{"formula": "Hg5Se4S", "sg": "R3m", "case": "neutral Se vacancy, site 3a at 0 0 0.15, Se-rich", "xc": "r2SCAN+rVV10", "remark": "ends as Hg on Se's site beside a vacancy of Hg", "unrelaxed formation energy [eV]": 2.84}
{"formula": "LiSr3SbO6", "sg": "R-3c", "case": "(11-20) slab, terminated by 2 Sr, with 2 O beneath", "xc": "r²SCAN", "outer atoms move out from slab middle (Sr) [Å]": -0.19}
{"formula": "V5SiC2", "sg": "I4/mcm", "case": "Pt in dilute solid solution", "xc": "r²SCAN", "remark": "it replaces Si", "heat of solution at saturation [eV]": 1.26, "change of volume [Å³ per solute atom]": 5.6}
{"formula": "lead potassium sulfate", "sg": "R-3m", "case": "N atom occupying an O lattice site, 6c site (0, 0, 0.33)", "xc": "r2SCAN with HSE06 band edges", "unpaired electrons (charge +2)": 1, "unpaired electrons (charge +1)": 0.00, "unpaired electrons (charge 0)": 1, "unpaired electrons (charge -1)": 0.00}
{"formula": "α-quartz germanium(IV) oxide", "case": "Si–H complex (Si_{Ge}–H_{i})", "xc": "HSE", "remark": "the host may rearrange around Si_Ge–H_i(-1)", "metastable transition level above valence band (0/-1) [eV]": 4.39, "metastable transition level below conduction band (0/-1) [eV]": 1.08}
{"formula": "CoPt2", "sg": "I4/mmm", "case": "(103) surface, ending in CoPt2 over CoPt2", "xc": "r²SCAN", "outer atoms move out from slab middle (Pt) [Å]": 0.00, "outer atoms move out from slab middle (Co) [Å]": -0.05}
{"formula": "TiFeRhAl", "sg": "F-43m", "case": "(1 1 1) slab, Fe-terminated, with Al beneath, from the bulk band edges", "xc": "r²SCAN", "ionization energy [eV]": 4.03}
{"formula": "In6.25Ga0.75Te10", "sg": "R32", "case": "chemically disordered alloy", "xc": "r2SCAN+rVV10", "mixing energy [meV/atom]": 1.6, "interaction parameter [eV per shared site]": 0.041, "density [g/cm³]": 5.58, "volume above Vegard's law [%]": 0.1}
{"formula": "α-germanium(II) telluride", "sg": "R3m", "case": "Co interstitial", "xc": "r2SCAN+rVV10 with HSE06 band edges", "transition level above valence band (+1/-1) [eV]": 0.33, "transition level below conduction band (+1/-1) [eV]": 0.39}
{"formula": "ordered Ga0.5Al0.5Sb", "sg": "I-42d", "case": "neutral Ga monovacancy, Ga-rich", "xc": "r2SCAN+rVV10", "unrelaxed formation energy [eV]": 3.17}
{"formula": "cubic scandium sesquioxide", "sg": "Ia-3", "case": "Al–vacancy complex (Al_{Sc}–V_{O})", "xc": "HSE", "transition level above valence band (+2/+1) [eV]": 3.79, "transition level below conduction band (+2/+1) [eV]": 1.90, "transition level above valence band (+1/0) [eV]": 4.40, "transition level below conduction band (+1/0) [eV]": 1.30, "transition level above valence band (0/-1) [eV]": 5.47, "transition level below conduction band (0/-1) [eV]": 0.23}
{"formula": "MgZn2BeO4", "sg": "I-42m", "case": "(1 1 0) slab, MgBeO2-terminated, with O beneath, from the bulk band edges", "xc": "r²SCAN", "electron affinity [eV]": 3.18}